Simulation summary

Within r²SCAN+rVV10, Ba2PdPt3Bi4 [P-4m2] is found to have a DOS at EF with SOC of 0.54 per eV per atom.
Y2SiP [No. 63] was studied in r²SCAN, where its reflectance at 450 nm equals 39 %, its reflectance at 550 nm equals 36 %, its reflectance at 633 nm equals 38 % and its reflectance at 650 nm equals 39 %.
Mn(H2PO4)2·2H2O [No. 14] was studied in r²SCAN+U+rVV10, where its valence-band density-of-states effective mass equals 17 m₀, its Nv at room temperature equals 1.8e+21 cm⁻³ and its spacing between the uppermost valence band and the next one of like spin equals 0.01 eV.
Within r²SCAN+rVV10, C5H9NO3S [No. 19] is found to have a nearest-neighbour bond length d(H–N) of 1.02 Å, a nearest-neighbour bond length d(H–O) of 1.03 Å, a nearest-neighbour bond length d(C–H) of 1.09 Å, a nearest-neighbour bond length d(C–O) of 1.22 Å and a nearest-neighbour bond length d(H–S) of 1.35 Å.
Within r²SCAN+rVV10, C10H10LiNO3 [No. 5] is found to have an elastic modulus c46 of 1.2 GPa.
Within r²SCAN, LaRu3B2 [P6/mmm] is found to have a reflectance dip wavelength of 520 nm and a dip reflectance of 41 %.
Within r²SCAN+rVV10, C8H16O6S4Sn [No. 15] is found to have a number of 2p electrons per carbon atom in filled states of 2.9, a centre of gravity of the occupied C 2p states with respect to the top of the valence band of -5.27 eV, a number of 2p electrons per oxygen atom in filled states of 4.7, a centre of gravity of the occupied O 2p states with respect to the top of the valence band of -3.56 eV, a number of 3p electrons per sulfur atom in filled states of 3.5 and a centre of gravity of the occupied S 3p states with respect to the top of the valence band of -2.78 eV.
Bi2InRhO6 [P21/c] was studied in r²SCAN, where its number of 6s electrons per bismuth atom in filled states equals 1.8, its centre of gravity of the occupied Bi 6s states with respect to the top of the valence band equals -9.17 eV, its number of 6p electrons per bismuth atom in filled states equals 1.3, its centre of gravity of the occupied Bi 6p states with respect to the top of the valence band equals -4.54 eV, its number of 5s electrons per indium atom in filled states equals 0.6 and its centre of gravity of the occupied In 5s states with respect to the top of the valence band equals -6.48 eV.
CaMgAu2Al [No. 119] was studied in r²SCAN, where its real part of the dielectric function at 633 nm equals -18 and its ε″(633 nm) equals 9.2.
Gd3TaO7 [No. 62] was studied in HSE06, where its theoretical VBM–CBM gap equals 5.08 eV.
Y2CoMnO6 [No. 14] was studied in r²SCAN+U, where its site-resolved magnetic moment (Co) equals 2.54 μB and its site-resolved magnetic moment (Mn) equals 2.73 μB.
Within r²SCAN+rVV10, Rb2Mg3I8 [No. 12] is found to have a cell volume per atom of 41.1 Å^3/atom.
Within r²SCAN+rVV10, Sc(SeH)Se [No. 31] is found to have an electron effective mass along the c axis of 0.53 m₀, an electron effective mass along the a axis of 1.3 m₀ and an electron mass parallel to the b-axis of 6.3 m₀.
Rb2MnInBr6 [No. 225] was studied in r²SCAN+U+rVV10, where its cell volume per atom equals 32.8 Å^3/atom.
Within r²SCAN, Nb4SnC2P [No. 187] is found to have a free-carrier plasma energy without interband screening of 4.80 eV, a lowest principal unscreened plasma frequency of 3.38 eV, a lowest plasmon energy of 20.72 eV, a solar absorptance at zero transmittance of 42 %, a daylight transmission at 10 nm thickness of 23 % and an energy width ΔE of the hyperbolic window of 0.00 eV.
Within r²SCAN, YCo2Si2 [No. 139] is found to have a ρλ figure of merit along the worst transport axis of 18.3 ×10⁻¹⁶ Ω m².